crystal & space group & case & functional & result & measured \\
\hline
(11-20)-oriented trigonal HgCd2S2Se surface & P3m1, No. 156 & thickness t = 6.4 Å & LDA & E_vac − E_CBM 4.74 eV & - \\
alpha-MgH2 & - & - & PET-MAD-S 1.6+D3(BJ) (machine-learned potential) & E_f -0.25 eV/atom & formation enthalpy = -74.5 kJ/mol, or -0.257 eV/atom (rutile type, 298 K) \\